Calculated properties

Compound	System	Method	Deformation energy of the surface [eV]	Deformation energy of the adsorbate [eV]	Interaction energy of the deformed adsorbate and surface [eV]	Nonlocal dispersion term of the adsorption energy [eV]
SiMe4 adsorbed on Si(111), with one Cl on each top Si atom	molecular adsorption, coverage 0.87 nm⁻²	r²SCAN+rVV10	0.00	0.00	-0.29	-0.22